First-principles data

compound, symmetry, system, measured, theory, result
TaNbRu2Co2Al2, P-4m2, 2 + 2 superlattice, -, r2SCAN, density of electronic states g(E) within roughly 0.4 eV on either side of the Fermi level 0.359 states/eV per atom; spin polarization near EF 94.50 %; highest spin magnetic moment among all atomic sites 1.241 μ_B
CoPdB2, Pmc21, 1 + 1 superlattice, -, MN15-L, density of electronic states g(E) within roughly 0.4 eV on either side of the Fermi level 0.462 states/eV per atom
Nb4C3, R-3m, -, -, r2SCAN, density of electronic states g(E) within roughly 0.4 eV on either side of the Fermi level 0.319 states/eV per atom
hcp aluminium, P63/mmc, -, "Al (Fm-3m): shear modulus 26 GPa (typical value); Al (fcc, Fm-3m): Young's modulus 70 GPa", LDA, density of electronic states g(E) within roughly 0.4 eV on either side of the Fermi level 0.420 states/eV per atom; arithmetic mean of the Voigt and Reuss shear moduli 22.21 GPa; modulus of elasticity (Hill average) 61.01 GPa; single-crystal elastic constant C11 121.5 GPa; single-crystal elastic constant C12 62.91 GPa; single-crystal elastic constant C13 57.49 GPa
V4MnCrAl2, P-4m2, 1 + 1 superlattice, -, vdW-DF-cx, density of electronic states g(E) within roughly 0.4 eV on either side of the Fermi level 1.136 states/eV per atom
TaTiW2, Pmma, 4 + 4 superlattice, -, PBEsol, density of electronic states g(E) within roughly 0.4 eV on either side of the Fermi level 1.110 states/eV per atom
Zr2Sn2S5Se2Te, P3m1, 4 + 4 superlattice, -, r2SCAN+D3(BJ), density of electronic states g(E) within roughly 0.4 eV on either side of the Fermi level 0.155 states/eV per atom
Zr2NbVC2N2, P2/m, 2 + 2 superlattice, -, TPSS, density of electronic states g(E) within roughly 0.4 eV on either side of the Fermi level 0.425 states/eV per atom
vanadium(IV) selenide (VSe2), P-3m1, -, -, LDA, density of electronic states g(E) within roughly 0.4 eV on either side of the Fermi level 0.689 states/eV per atom; highest spin magnetic moment among all atomic sites 0.000 μ_B; spin polarization near EF 0.73 %
Ca4Zn2Al, R-3m, -, -, TM, density of electronic states g(E) within roughly 0.4 eV on either side of the Fermi level 0.671 states/eV per atom
Gd2B3C2, Cmmm, -, -, mBEEF, density of electronic states g(E) within roughly 0.4 eV on either side of the Fermi level 0.230 states/eV per atom; spin polarization near EF 5.30 %; highest spin magnetic moment among all atomic sites 6.929 μ_B
BaPt2CuAgAu, Pma2, 2 + 2 superlattice, -, PBEsol, density of electronic states g(E) within roughly 0.4 eV on either side of the Fermi level 0.387 states/eV per atom